With PBEsol, we obtain for the (11-20) surface of CoAg in P3m1 (8.1 Å film) a specific surface energy of 1.44 J/m².
With MACE-MPA-0 (machine-learned potential), we obtain for a (001)-oriented monoclinic PtNiZn₃ surface in C2/c, no. 15 (4.3 Å film) a specific surface energy of 1.01 J/m².
With PBEsol, we obtain for the (10-10) surface of MgAu2Ga in P63/mmc (7.6 Å film) a specific surface energy of 1.30 J/m².
With HSE06, we obtain for the (100) surface of NbW3Mo6 in P21/m (14.9 Å film) (remark: doubtful: it includes the strain energy of another functional's geometry) a specific surface energy of 3.54 J/m².
Calculations on a (11-20)-oriented trigonal LiSrZnF₆ surface in P312, no. 149 (5.1 Å film) with PBEsol yield a specific surface energy of 0.36 J/m².
With r2SCAN+D3(BJ), we obtain for the (10-10) surface of CaZnO2 in P3121 (15.7 Å film) a specific surface energy of 1.26 J/m².
Calculations on the (001) surface of YAu3 in Pmmn (15.3 Å film) with r²SCAN yield a specific surface energy of 1.34 J/m².
Calculations on a (10-10)-oriented hexagonal Ca₂Mg₃Zn surface in P6₃/mmc, no. 194 (15.9 Å film) with PBEsol yield a specific surface energy of 0.75 J/m².
Calculations on a (11-20)-oriented rhombohedral NaDySe₂ surface in R-3m, no. 166 (4.1 Å film) with PET-OMat-S (machine-learned potential) yield a specific surface energy of 0.50 J/m².
With PBEsol, we obtain for a (100)-oriented tetragonal PbTe₃ surface in P4/nmm, no. 129 (6.7 Å film) a specific surface energy of 0.33 J/m².
Calculations on a (11-20)-oriented rhombohedral Mg₄Ag₃Ge surface in R-3m, no. 166 (4.7 Å film) with HSE06 (remark: doubtful: it includes the strain energy of another functional's geometry) yield a specific surface energy of 0.75 J/m².
With r²SCAN, we obtain for a (100)-oriented tetragonal Fe₂ZnAl surface in I-4m2, no. 119 (7.2 Å film) a specific surface energy of 1.98 J/m².
Calculations on a (111)-oriented cubic Ir₆Al₂B surface in Fm-3m, no. 225 (18.1 Å film) with HSE06 (remark: doubtful: it includes the strain energy of another functional's geometry) yield a specific surface energy of 2.52 J/m².
With rigid-ion Morse (force field), we obtain for the (010) surface of Mg2GeSiO6 in P21/c (5.0 Å film) a specific surface energy of 1.63 J/m².
With r²SCAN, we obtain for a (10-10)-oriented hexagonal Mg₃Ru₂PtSn₃ surface in P-62m, no. 189 (6.5 Å film) a specific surface energy of 1.27 J/m².
With HSE06, we obtain for a (110)-oriented tetragonal Ag₄Al surface in I4/m, no. 87 (9.0 Å film) (remark: doubtful: it includes the strain energy of another functional's geometry) a specific surface energy of 1.03 J/m².
With PBEsol, we obtain for the (110) surface of BaSr4Ca8 in C2/m (10.3 Å film) a specific surface energy of 0.53 J/m².
With N12, we obtain for a (100)-oriented orthorhombic In₄AlP₄Sb surface in Imm2, no. 44 (8.4 Å film) (remark: doubtful: it includes the strain energy of another functional's geometry) a specific surface energy of 0.53 J/m².
With WC, we obtain for a (0001)-oriented trigonal CoNi₂ surface in P-3m1, no. 164 (6.0 Å film) a specific surface energy of 2.44 J/m².
With HISS, we obtain for a (11-20)-oriented rhombohedral YScCSe surface in R3m, no. 160 (3.6 Å film) (remark: doubtful: it includes the strain energy of another functional's geometry) a specific surface energy of 1.10 J/m².
Calculations on the (100) surface of ZrTa2C in Cmmm (9.6 Å film) with r²SCAN yield a specific surface energy of 2.28 J/m².
Calculations on a (001)-oriented orthorhombic Ca₂PN₃ surface in Cmce, no. 64 (5.6 Å film) with PBEsol yield a specific surface energy of 1.23 J/m².
With HSE12s, we obtain for the (10-10) surface of Hf3PtAl3Ge2 in P-62m (5.9 Å film) (remark: doubtful: it includes the strain energy of another functional's geometry) a specific surface energy of 1.40 J/m².
Calculations on the (110) surface of Cu2HgSnS4 in Pmn21 (10.1 Å film) with HSE06 (remark: doubtful: it includes the strain energy of another functional's geometry) yield a specific surface energy of 0.19 J/m².
With PET-OMat-S (machine-learned potential), we obtain for the (101) surface of Tl2SeBr6 in I4/m (5.9 Å film) a specific surface energy of 0.02 J/m².
With r2SCAN+SOC, we obtain for a (10-10)-oriented rhombohedral RbTlI₂ surface in R-3m, no. 166 (8.7 Å film) (remark: doubtful: it includes the strain energy of another functional's geometry) a specific surface energy of 0.19 J/m².
Calculations on the (100) surface of TiNi2Cu in Pmmn (6.3 Å film) with PBEsol yield a specific surface energy of 2.13 J/m².
Calculations on a (100)-oriented orthorhombic NbWMo₄ surface in Cmm2, no. 35 (9.5 Å film) with r²SCAN yield a specific surface energy of 3.50 J/m².
Calculations on a (110)-oriented tetragonal TiRuPtAl surface in P4mm, no. 99 (4.4 Å film) with r2SCAN+D3(BJ) yield a specific surface energy of 2.22 J/m².
With HSE06, we obtain for a (100)-oriented monoclinic Fe₂Pd₈Sb surface in C2/m, no. 12 (20.0 Å film) (remark: doubtful: it includes the strain energy of another functional's geometry) a specific surface energy of 1.55 J/m².
Calculations on a (110)-oriented tetragonal VW₃Cr₄ surface in P4/mmm, no. 123 (10.5 Å film) with HSEsol (remark: doubtful: it includes the strain energy of another functional's geometry) yield a specific surface energy of 3.94 J/m².
With MS0, we obtain for the (11-20) surface of B5P2AsSb2 in R3m (5.2 Å film) (remark: doubtful: it includes the strain energy of another functional's geometry) a specific surface energy of 1.36 J/m².